{"compound": "ordered Hf₀.₂₅Zr₀.₅Ti₀.₂₅N", "space_group": "#156", "system": "(11-20) slab, 6.2 Å film", "method": "rev-vdW-DF2", "remark": "doubtful: it includes the strain energy of another functional's geometry", "E_surf [J m-2]": 2.74}
{"compound": "ZnGePAs", "space_group": "#9", "system": "(010) slab, 3.9 Å film", "method": "r2SCAN+D3(BJ)", "E_surf [J m-2]": 0.78}
{"compound": "scandium gallium aluminum nitride (Sc₂Ga₃AlN₆)", "space_group": "#12", "system": "(100) slab, 9.1 Å film", "method": "MACE-MPA-0 (machine-learned potential)", "E_surf [J m-2]": 1.65}
{"compound": "Pd-Cu-Zn-Al compound PdCuZnAl", "space_group": "#216", "system": "(110) slab, 4.2 Å film", "method": "r2SCAN+SOC", "E_surf [J m-2]": 1.35}
{"compound": "Ge2SeTe", "space_group": "Cm", "system": "(010) surface, 6.1 Å film", "method": "r²SCAN", "E_surf [J m-2]": 0.36}
{"compound": "ZrIr2Zn", "space_group": "Fm-3m", "system": "(110) surface, 4.4 Å film", "method": "rev-vdW-DF2", "remark": "doubtful: it includes the strain energy of another functional's geometry", "E_surf [J m-2]": 2.05}
{"compound": "Au-Ag-Ga compound Au₂Ag₇Ga₂", "space_group": "#12", "system": "(010) slab, 12.0 Å film", "method": "BEEF-vdW", "remark": "doubtful: it includes the strain energy of another functional's geometry", "E_surf [J m-2]": 0.92}
{"compound": "KRhSe2", "space_group": "R-3m", "system": "(11-20) surface, 3.9 Å film", "method": "PET-MAD-S 1.6 (machine-learned potential)", "E_surf [J m-2]": 0.53}